We ran PBE0-D3(BJ) on gaseous Ag(EtCp) and found that its dipole moment is 3.46 D, its E$_{HOMO}$ is -5.57 eV, its calculated frontier orbital energy gap is 3.09 eV, its E$_{ZPE}$ is 363.2 kJ mol⁻¹, its absolute entropy at 298 K (standard state) is 397 J/(mol K) and its harmonic ν̃ of the most intense IR band is 3122 cm-1.
When gaseous MoMeCl (name: chloro(methyl)molybdenum) is calculated with ωB97M-V without VV10//ωB97X-D3(BJ), the dipole moment is 3.44 D.
We ran scalar-relativistic r2SCAN on the lithium–thallium neutral-atom pair in isolation (most stable electronic state found, plus sign indicates excess positive charge on the Tl side) and found that its dipole moment μ at an interatomic distance of 0.9 Å is -3.12 D, its dipole moment μ at an interatomic distance of 1 Å is -2.74 D, its dipole moment μ at an interatomic distance of 1.1 Å is -2.46 D, its dipole moment μ at an interatomic distance of 1.2 Å is -2.28 D, its dipole moment μ at an interatomic distance of 1.3 Å is -2.18 D and its dipole moment μ at an interatomic distance of 1.4 Å is -2.14 D.
We ran ωB97M-V without VV10//ωB97X-D3(BJ) on gaseous RhFCl2 (name: dichlorofluororhodium) and found that its dipole moment is 1.56 D.
We ran ωB97M-V without VV10//ωB97X-D3(BJ) on gaseous GaCl(NH3) (name: amminechlorogallium) and found that its dipole moment is 4.49 D.
When gaseous Zn(nBu)Cl is calculated with PBE0-D3(BJ), the dipole moment is 2.92 D, the E$_{HOMO}$ is -7.94 eV, the calculated frontier orbital energy gap is 7.32 eV, the E$_{ZPE}$ is 322.9 kJ mol⁻¹, the absolute entropy at 298 K (standard state) is 393 J/(mol K) and the harmonic ν̃ of the most intense IR band is 3017 cm-1.
When gaseous Ca(guan)2 (guan: N,N'-diisopropyl-2-dimethylamidoguanidinato) is calculated with PBE0-D3(BJ), the dipole moment is 0.13 D, the E$_{HOMO}$ is -5.40 eV, the calculated frontier orbital energy gap is 5.09 eV, the E$_{ZPE}$ is 1517.7 kJ mol⁻¹, the absolute entropy at 298 K (standard state) is 834 J/(mol K) and the harmonic ν̃ of the most intense IR band is 1530 cm-1.
When an isolated pair of neutral Li and As atoms (lowest electronic state found, positive if the As end is positive) is calculated with scalar-relativistic r2SCAN, the dipole moment μ at an interatomic distance of 1.4 Å is -2.13 D, the dipole moment μ at an interatomic distance of 1.5 Å is -3.72 D, the dipole moment μ at an interatomic distance of 1.6 Å is -3.98 D, the dipole moment μ at an interatomic distance of 1.8 Å is -4.56 D and the dipole moment μ at an interatomic distance of 2 Å is -5.91 D.